At the RPBE ΔSCF on r2SCAN+rVV10 geometries level, a surface Mo atom (bonded to H and 10 Mo, and to Si of the adsorbate; level with the adsorbate-free surface's top heavy atom; one of 2 alike) beside intact adsorbed SiH3 on clean (110) surface of molybdenum (adsorbed at an areal density of 0.89/nm²) (remark: its lab check passed, but had no case like this; at best metastable, as a reacted form is lower) shows a Mo 3d5/2 core-level binding energy (CLBE, Fermi-level reference, aligned to one measured peak) of 227.66 eV and a Mo 3d5/2 relative binding energy (substrate line set to zero) of -0.24 eV.